Computed values

Within PBEsol, Ce$_{2}$NAs (space group R$\bar{3}$m) is found to have a lowest optical phonon at the zone centre (negative if imaginary) of 106.1 cm⁻¹.
Ta$_{2}$MoCo (space group Fm$\bar{3}$m) was studied in MACE-MPA-0 (machine-learned potential), where its lowest optical phonon at the zone centre (negative if imaginary) equals 128.6 cm⁻¹.
CoAl$_{2}$ (space group P$\bar{3}$m1) was studied in PET-OMat-S (machine-learned potential), where its lowest optical phonon at the zone centre (negative if imaginary) equals 163.5 cm⁻¹.
ZrNb$_{2}$ (space group Fmmm) was studied in ADP (force field) (remark: doubtful: it relaxed to a cell whose proportions differ from the given one's by over 8%), where its lowest optical phonon at the zone centre (negative if imaginary) equals 80.33 cm⁻¹.
Within LDA, TaNb$_{2}$CN$_{2}$ (space group Immm) is found to have a lowest optical phonon at the zone centre (negative if imaginary) of 61.84 cm⁻¹.
Within LDA, BeGeAs$_{2}$ (space group R3m) is found to have a lowest optical phonon at the zone centre (negative if imaginary) of 71.68 cm⁻¹.
Within PET-OMAD-S (machine-learned potential), SnSi$_{4}$C$_{2}$Ge$_{3}$ (space group Cm) is found to have a lowest optical phonon at the zone centre (negative if imaginary) of 86.79 cm⁻¹.
Within PBEsol, In5NP3As (space group Imm2) is found to have a lowest optical phonon at the zone centre (negative if imaginary) of 43.52 cm⁻¹.
Within PET-OMat-S (machine-learned potential), Mn2Fe3 (space group Immm) is found to have a lowest optical phonon at the zone centre (negative if imaginary) of 110.3 cm⁻¹.
Within PET-OMat-S (machine-learned potential), WTiO$_{4}$ (space group P2$_{1}$/c) is found to have a lowest optical phonon at the zone centre (negative if imaginary) of -75.16 cm⁻¹.
Within PBE+D3, Mg$_{2}$CdHg$_{2}$S$_{5}$ (space group I$\bar{4}$m2) is found to have a lowest optical phonon at the zone centre (negative if imaginary) of 22.47 cm⁻¹.
Sr$_{2}$NF (strontium nitride fluoride) (space group R$\bar{3}$m) was studied in PBE, where its lowest optical phonon at the zone centre (negative if imaginary) equals 99.01 cm⁻¹.
Within PBE, ordered TiGa$_{0.5}$Al$_{0.5}$ (space group Pmmm) is found to have a lowest optical phonon at the zone centre (negative if imaginary) of 144.5 cm⁻¹.
Ti2TaWN2 (space group P4mm) was studied in PBEsol, where its lowest optical phonon at the zone centre (negative if imaginary) equals 78.12 cm⁻¹.
ordered Ga$_{0.2}$Al$_{0.8}$As (space group R3m) was studied in SevenNet-l3i5 (machine-learned potential), where its lowest optical phonon at the zone centre (negative if imaginary) equals 45.67 cm⁻¹.
Within PET-OMat-S (machine-learned potential), ordered TaAs$_{0.5}$P$_{0.5}$ (space group Imm2) is found to have a lowest optical phonon at the zone centre (negative if imaginary) of 128.1 cm⁻¹.